First-principles data

| Formula | System | Method | Remark | Energy change from the stoichiometric interface (relative to O2 and H2 at 0 K, uncorrected) [eV per OH added] |
|---|---|---|---|---|
| polar Pca2_1 Hf0.5Zr0.5O2(001) slab between the (110) faces of two tungsten electrodes shorted together | 8 cation planes thick, ordered alloy, bcc W strained to fit the film, abrupt single-domain model, polarization counted from cubic fluorite, with 1/2 O added and 1/2 H added for each outermost cation at its top interface, polarized toward the top interface | RPBE on r2SCAN+rVV10 geometries | not checked against measurements; includes any change in the interface's reconstruction | -3.46 |
| a shorted capacitor of polar (Pca21) Hf0.5Zr0.5O2 (001) between Mo(110) electrodes | 8 cation planes thick, ordered alloy, bcc Mo strained to fit the film, abrupt single-domain model, polarization counted from cubic fluorite, with 1/2 O added and 1/2 H added for each outermost cation at its top interface, polarized toward the top interface | LDA on r2SCAN+rVV10 geometries | not checked against measurements; includes any change in the interface's reconstruction | -5.12 |